Simulation summary

[HSE06 (partly with r²SCAN force constants) + T-matrix] diamond (C), Fe_i, charge state -2 (remark: not checked against measurements; from a small supercell, whose images affect the defect strongly): first (lowest) phonon-scattering resonance frequency, from phase shifts, whether sharp or broad = 8.2 THz